First-principles data

Q: What does transition-state theory on ωB97M-V//PBE0-D3(BJ) give for the gas-phase reaction Zn(OiPr)2 + H2S → Zn(OiPr)(SH) + iPrOH (remark: not checked against measurements; the reactants first form a complex; the barrier from the reactants' complex may be much higher)?
A: The log10 of the pseudo-first-order rate coefficient (s⁻¹) at 200 °C under 100 Pa of the co-reactant is 3.2, the log10 of the pseudo-first-order rate coefficient (s⁻¹) at 300 °C under 100 Pa of the co-reactant is 3.0 and the log10 of the pseudo-first-order rate coefficient (s⁻¹) at 400 °C under 100 Pa of the co-reactant is 2.9.

Q: What does harmonic transition-state theory on optB88-vdW//rev-vdW-DF2 give for dissociation of adsorbed CO into adsorbed C and O atoms on the N/Ti-terminated TiN(100) surface (remark: the same calculation in rev-vdW-DF2 missed its lab check on barriers)?
A: The log10 k_fwd (s⁻¹) at 200 °C is -5.2, the log10 k_fwd (s⁻¹) at 300 °C is -2.3, the log10 k_fwd (s⁻¹) at 400 °C is -0.2, the log10 of the reverse rate coefficient in s⁻¹ per surface site at 300 °C, for unit coverages of the reacting species is 3.5 and the log10 of the fraction of gas-phase collisions with the surface that lead to reaction at 300 °C is -10.3.

Task: estimate the rev-vdW-DF2 result for the reaction Ti(CH3)2Cp2* + H* → Ti(CH3)2(Cp)* + CpH* on Al-terminated Al3Ti(110) (remark: this method puts whole depositions too far uphill).
Answer: reaction energy at infinite separation of the adsorbed species -0.27 eV

Task: estimate the DFT-LDA result for a MoSe2 bilayer in the fully eclipsed AA configuration (AbA AbA) (ε_biaxial = +2%, registry given bottom first, anions in caps) (remark: not checked against measurements).
Answer: E − E(AbA BcB) 82.89 meV per unit cell and interlayer gap Δz between the interfacial atomic planes 3.790 angstrom